DFT results

BeS (beryllium sulfide) (P42/mnm) (T/K = 600) was studied in r2SCAN, where its 3rd-order/2nd-order force ratio in percent for thermal displacements with classical statistics equals 24, its 4ph percentage of the scattering rate of heat-carrying modes equals 11 and its 100 × κ_C/(κ_P + κ_C) equals 1.

CoGaV3Se8 (R3m) (at 600 K) was studied in r2SCAN, where its 3rd-order/2nd-order force ratio in percent for thermal displacements with classical statistics equals 23, its 4ph percentage of the scattering rate of heat-carrying modes equals 6 and its 100 × κ_C/(κ_P + κ_C) equals 5.

Within r2SCAN, BeZnGe2As4 (I-42m) (T/K = 300) is found to have a 3rd-order/2nd-order force ratio in percent for thermal displacements with classical statistics of 16, a 4ph percentage of the scattering rate of heat-carrying modes of 8 and a 100 × κ_C/(κ_P + κ_C) of 0.00.

Ac2SiI2 (R-3m) (T/K = 300) was studied in r²SCAN+rVV10, where its 3rd-order/2nd-order force ratio in percent for thermal displacements with classical statistics equals 21, its 4ph percentage of the scattering rate of heat-carrying modes equals 12 and its 100 × κ_C/(κ_P + κ_C) equals 2.